Simulation summary

| Compound | Space group | System | Method | Result |
|---|---|---|---|---|
| VO(PO4) | P4/n | - | r2SCAN+rVV10 | energy per unit area required to peel a layer from the bulk 32.5 meV/Å^2; E_exf 84 meV atom⁻¹; IE (monolayer) 8.96 eV; electron affinity EEA of the free-standing monolayer 6.31 eV |
| monoclinic Ba4Sr5Au2 | #10 | - | r2SCAN+rVV10 | energy per unit area required to peel a layer from the bulk 40.0 meV/Å^2; E_exf 120 meV atom⁻¹; N(EF) of the monolayer 1.12 per eV per atom; monolayer work function 2.53 eV; overall nucleus-to-nucleus thickness of the 2D sheet 14.79 Å |
| In2SnBr6 | R3 | - | r2SCAN+rVV10 | energy per unit area required to peel a layer from the bulk 27.3 meV/Å^2; E_exf 146 meV atom⁻¹; exfoliation energy without layer relaxation 49.8 meV/Å^2; vacuum potential jump across the isolated layer 2.01 eV |
| rhombohedral niobium(IV) sulfide | #160 | layer: kind 3 of 3 | r2SCAN+rVV10 | energy per unit area required to peel a layer from the bulk 23.9 meV/Å^2; E_exf 78 meV atom⁻¹; exfoliation energy for a more favorable stacking order 24.6 meV/Å^2; N(EF) of the monolayer 0.64 per eV per atom; monolayer work function 5.45 eV |
| trigonal Cd2MnBr6 | #162 | - | r2SCAN+U+rVV10 | energy per unit area required to peel a layer from the bulk 12.4 meV/Å^2; E_exf 56 meV atom⁻¹; IE (monolayer) 7.21 eV; electron affinity EEA of the free-standing monolayer 3.53 eV |
| LaHBrCl | R3m | - | r2SCAN+rVV10 | energy per unit area required to peel a layer from the bulk 12.1 meV/Å^2; E_exf 43 meV atom⁻¹; vacuum potential jump across the isolated layer 0.09 eV; overall nucleus-to-nucleus thickness of the 2D sheet 3.73 Å |
| hexagonal vanadium(IV) sulfide | #194 | layer: kind 2 of 2 | r2SCAN+rVV10 | energy per unit area required to peel a layer from the bulk 22.1 meV/Å^2; E_exf 65 meV atom⁻¹; IE (monolayer) 6.30 eV; electron affinity EEA of the free-standing monolayer 5.82 eV |
| orthorhombic Sr3Rh | #63 | - | r2SCAN+rVV10 | energy per unit area required to peel a layer from the bulk 47.9 meV/Å^2; E_exf 255 meV atom⁻¹; N(EF) of the monolayer 0.46 per eV per atom; monolayer work function 2.73 eV; overall nucleus-to-nucleus thickness of the 2D sheet 4.29 Å |
| rhombohedral TaSeS | #160 | - | r2SCAN+rVV10 | energy per unit area required to peel a layer from the bulk 22.9 meV/Å^2; E_exf 76 meV atom⁻¹; N(EF) of the monolayer 0.52 per eV per atom; vacuum potential jump across the isolated layer 0.22 eV; single-layer total magnetization 0.71 μB per formula unit |
| GaPSe4 | P21/c | - | r2SCAN+rVV10 | energy per unit area required to peel a layer from the bulk 16.8 meV/Å^2; E_exf 71 meV atom⁻¹; IE (monolayer) 5.69 eV; electron affinity EEA of the free-standing monolayer 3.83 eV; overall nucleus-to-nucleus thickness of the 2D sheet 3.69 Å |
| monoclinic Tc2O3Cl4 | #12 | - | r2SCAN+rVV10 | energy per unit area required to peel a layer from the bulk 13.0 meV/Å^2; E_exf 35 meV atom⁻¹; N(EF) of the monolayer 0.11 per eV per atom; monolayer work function 6.74 eV; overall nucleus-to-nucleus thickness of the 2D sheet 5.83 Å |
| orthorhombic Bi2OS2 | #72 | - | r2SCAN+rVV10 | energy per unit area required to peel a layer from the bulk 33.8 meV/Å^2; E_exf 132 meV atom⁻¹; IE (monolayer) 5.17 eV; electron affinity EEA of the free-standing monolayer 3.36 eV |
| monoclinic NbV2Se6 | #12 | - | r2SCAN+rVV10 | energy per unit area required to peel a layer from the bulk 21.0 meV/Å^2; E_exf 72 meV atom⁻¹; exfoliation energy for a more favorable stacking order 23.0 meV/Å^2; N(EF) of the monolayer 0.46 per eV per atom; monolayer work function 5.41 eV |
| monoclinic MnIrSe4 | #10 | - | r2SCAN+rVV10 | energy per unit area required to peel a layer from the bulk 29.8 meV/Å^2; E_exf 114 meV atom⁻¹; N(EF) of the monolayer 0.49 per eV per atom; monolayer work function 5.58 eV; single-layer total magnetization 0.12 μB per formula unit |
| monoclinic RhI2Cl | #12 | - | r2SCAN+rVV10 | energy per unit area required to peel a layer from the bulk 14.0 meV/Å^2; E_exf 65 meV atom⁻¹; exfoliation energy for a more favorable stacking order 15.2 meV/Å^2 |
| rhombohedral Nb2CBi2 | #166 | - | r2SCAN+rVV10 | energy per unit area required to peel a layer from the bulk 25.7 meV/Å^2; E_exf 49 meV atom⁻¹; exfoliation energy for a more favorable stacking order 28.3 meV/Å^2; N(EF) of the monolayer 0.48 per eV per atom; monolayer work function 4.15 eV |